Q: What does r²SCAN give for orthorhombic CoAl<sub>4</sub> (space group Imma, orthorhombic)?
A: The volumetric mass density is 3.64 g cm⁻³, the signed distance to the hull of all other phases (positive above) is 49 meV per atom, the crystal binding energy relative to isolated atoms is 4.07 eV/atom and the DOS at the Fermi level is 0.28 per eV per atom.

Task: estimate the the study of a defect (r²SCAN, against HSE06's band edges) result for Pd<sub>Al</sub> in rhombohedral ZnAlAsSe (space group R3m, rhombohedral).
Answer: mid-gap defect formation energy in the most favourable chemical-potential limit 2.63 eV

Task: estimate the r²SCAN result for LaMgAg4 (space group Cmmm).
Answer: shear modulus 28 GPa and Young's modulus E 74 GPa

Q: What does r²SCAN give for BaY2O4 (space group Pnma)?
A: The ΔH<sub>f</sub> is -3.6 eV/atom.

Task: estimate the r²SCAN+rVV10 result for monoclinic Sr<sub>4</sub>UN<sub>4</sub> (space group C2/m, monoclinic).
Answer: ΔH<sub>f</sub> -1.1 eV/atom

Task: estimate the an optimally tuned hybrid (PBE-based) result for orthorhombic CdAlSbTe (space group Pmn2<sub>1</sub>, orthorhombic).
Answer: optimally tuned α<sub>SR</sub> 31.2 % and quadratic spread of the Wannier function used to tune the functional 4.20 Å²

Task: estimate the r²SCAN result for tetragonal Ti<sub>2</sub>NbTl (space group P4/mmm, tetragonal).
Answer: volume per atom 19 A^3/atom

Task: estimate the r²SCAN result for monoclinic ScHf<sub>4</sub>N<sub>6</sub> (space group C2/m, monoclinic).
Answer: volumetric mass density 10.27 g cm⁻³, signed distance to the hull of all other phases (positive above) 25 meV per atom, crystal binding energy relative to isolated atoms 7.23 eV/atom and DOS at the Fermi level 0.15 per eV per atom

Q: What does HSE06 give for monoclinic Sr<sub>2</sub>Zn<sub>2</sub>As<sub>3</sub> (space group C2/m, monoclinic)?
A: The computed E<sub>g</sub> (direct) is 0.74 eV and the computed band gap with SOC is 0.67 eV.

Q: What does r²SCAN+rVV10 give for AgVAs2Se6 (space group P1)?
A: The interlayer sliding barrier is 1.65 meV/Å².

Task: estimate the HSE06 result for hexagonal La<sub>3</sub>CuSiS<sub>7</sub> (space group P6<sub>3</sub>, hexagonal).
Answer: computed bandgap energy 2.7 eV

Q: What does r²SCAN give for cubic Laves phase PuNi2 (space group Fd-3m)?
A: The magnetization M is 0.0 μB/atom.

Task: estimate the r²SCAN+U result for orthorhombic TaVO<sub>5</sub> (space group Pnma, orthorhombic).
Answer: volumetric mass density 4.50 g cm⁻³ and signed distance to the hull of all other phases (positive above) -36 meV per atom

Q: What does r²SCAN+rVV10 give for the cesium silver bismuth chloride double perovskite (331) surface (space group Fm-3m, cubic) (remark: perhaps lowered by a distortion)?
A: The surface formation energy is 0.3 J/m^2.

Q: What does BEEF-vdW, on RPBE's structures give for the rhombohedral Pd<sub>3</sub>Ge<sub>4</sub> (10-11) surface (space group R-3m, rhombohedral) (slab: large)?
A: The H adsorption energy (BEEF-vdW) is -0.10 eV, the E<sub>ads</sub> of CO (BEEF-vdW) is -0.411 eV and the ΔE_H* − ΔE_CO* (BEEF-vdW) is 0.31 eV.

Task: estimate the r²SCAN result for Ta2S (space group Pbcm).
Answer: ΔH<sub>f</sub> -0.7 eV/atom

Task: estimate the r²SCAN result for the (110) surface of Pd9Te4 (space group P21/c).
Answer: E<sub>vac</sub> − E<sub>F</sub> 4.8 eV

Task: estimate the r²SCAN result for orthorhombic TaAuBe (space group Cmcm, orthorhombic).
Answer: shear modulus 112 GPa and Young's modulus E 283 GPa

Q: What does r²SCAN give for trigonal Mg<sub>2</sub>Ti<sub>4</sub>O<sub>9</sub> (space group P-3, trigonal)?
A: The ΔH<sub>f</sub> is -3.2 eV/atom.

Task: estimate the r²SCAN result for orthorhombic Ta<sub>4</sub>NbMo<sub>3</sub> (space group Pmmm, orthorhombic).
Answer: volumetric mass density 13.52 g cm⁻³, signed distance to the hull of all other phases (positive above) 23 meV per atom, crystal binding energy relative to isolated atoms 7.03 eV/atom and DOS at the Fermi level 0.92 per eV per atom

Task: estimate the r²SCAN result for orthorhombic AgInSeS (space group I2<sub>1</sub>2<sub>1</sub>2<sub>1</sub>, orthorhombic).
Answer: volumetric mass density 5.29 g cm⁻³, signed distance to the hull of all other phases (positive above) 3 meV per atom and crystal binding energy relative to isolated atoms 3.24 eV/atom

Q: What does r²SCAN give for Ca6Zn2O (space group P21/c)?
A: The ΔH<sub>f</sub> is -0.8 eV/atom.

Q: What does r²SCAN give for tetragonal KAuO (space group I4/mmm, tetragonal)?
A: The weighted surface energy of the Wulff shape is 0.28 J/m^2, the proportion of the equilibrium particle surface occupied by the dominant facet type is 69 %, the flatness of the equilibrium crystal shape is 1, the Wulff shape elongation is 1.15, the sphericity of the equilibrium crystal shape is 0.812 and the formation energy at a particle size of 5 nm is -0.903 eV/atom.

Q: What does HSE06+D3 give for HgGeSb2 (space group I-42d)?
A: The volumetric mass density is 7.17 g cm⁻³ and the signed distance to the hull of all other phases (positive above) is 110 meV per atom.

Task: estimate the revTPSS result for Zr2GaC (space group P63/mmc).
Answer: volume per atom 17 A^3/atom

Task: estimate the RPBE result for orthorhombic NaTa<sub>3</sub>N<sub>5</sub> (space group Cmcm, orthorhombic) (compare: mixture).
Answer: DFT-RPBE band gap energy E<sub>g</sub> 0.00 eV

Q: What does r²SCAN give for hexagonal Sc<sub>3</sub>Ga (space group P6<sub>3</sub>/mmc, hexagonal)?
A: The volumetric mass density is 4.03 g cm⁻³, the signed distance to the hull of all other phases (positive above) is 28 meV per atom, the crystal binding energy relative to isolated atoms is 4.11 eV/atom and the DOS at the Fermi level is 0.72 per eV per atom.

Task: estimate the r²SCAN result for tetragonal CaAg<sub>2</sub>Au (space group I4/mmm, tetragonal).
Answer: magnetization M 0.0 μB/atom

Task: estimate the r²SCAN+rVV10 result for cubic BaSrInSbO<sub>6</sub> (space group F-43m, cubic).
Answer: volumetric mass density 6.73 g cm⁻³, signed distance to the hull of all other phases (positive above) 25 meV per atom and crystal binding energy relative to isolated atoms 5.14 eV/atom

Q: What does r²SCAN+rVV10 give for monoclinic La<sub>3</sub>Nd<sub>2</sub>Sn<sub>4</sub> (space group P2<sub>1</sub>/c, monoclinic)?
A: The volumetric mass density is 6.78 g cm⁻³, the signed distance to the hull of all other phases (positive above) is 8 meV per atom and the DOS at the Fermi level is 0.53 per eV per atom.

Q: What does rev-vdW-DF2 give for InSbTe3 (space group R3m)?
A: The volumetric mass density is 6.43 g cm⁻³ and the signed distance to the hull of all other phases (positive above) is 11 meV per atom.

Q: What does r²SCAN+rVV10, harmonic give for tetragonal Th<sub>2</sub>Ge (space group I4/mcm, tetragonal)?
A: The lowest optical phonon frequency ω<sub>opt</sub>(Γ) in r2SCAN (< 0 if imaginary) is 51 cm-1, the ω<sub>max</sub>(Γ) (r2SCAN, no LO-TO splitting) is 173 cm-1, the ω<sub>min</sub> at cell-doubling q-points (r2SCAN, negative if imaginary) is 56 cm-1, the r2SCAN most negative phonon frequency (0 if no imaginary modes) is 0 cm-1, the upper limit of the r2SCAN phonon spectrum is 174 cm-1 and the ⟨ω<sub>ph</sub>⟩ (r2SCAN) is 107 cm-1.